formula; symmetry; case; method; ħω of C (softer of two modes perpendicular to the path, fixed host) [meV]; vibrational quantum of C for the higher of two modes orthogonal to the reaction coordinate (rigid host) [meV]
PtAl2; Fm-3m; C migration by the interstitial mechanism, at rest C takes a site of Pt and pushes that atom out, at the highest saddle for diffusion in three dimensions, C next to 2 Al and 2 Pt; r²SCAN; 56; 84